Computed values

formula	space group	system	functional	result
LuMnCoSi2	P4/nmm	double counting: fixed, bands: pbesol, kelvin: 600	PBEsol+DMFT at 600 K with a fixed double counting, paramagnetic	DMFT gap in the paramagnetic phase 0.0 eV; largest long-time local moment (z component, paramagnetic DMFT) 1.73 μ_B; max. local √⟨m_z²⟩ (DMFT) 2.49 μ_B
MgMn3Te6	P-31c	-	r2SCAN meta-GGA	mass per unit volume 5.78 g/cm3; energy above the lowest-energy combination of other phases 74 meV atom⁻¹; energy of cohesion 3.01 eV atom⁻¹; N(E_F) 0.41 per eV per atom
KGe3N3	P21/c	-	r2SCAN meta-GGA	net magnetization 0.00 μB/atom
Zr4Sb3	I-43d	-	r2SCAN meta-GGA	net magnetization 0.00 μB/atom
B4 magnesium sulfide	-	-	r2SCAN meta-GGA	net magnetization 0.00 μB/atom
Li9Fe10Se12S8	I-4	-	r2SCAN+rVV10	formation energy from the elements -0.77 eV atom⁻¹
Fe3ScO6	Pna21	-	r2SCAN+U	volume 11.1 Å³ per atom
La8Ti5Tc3O28	R-3m	-	r2SCAN+U	shear modulus of elasticity 89 GPa; Young's modulus 228 GPa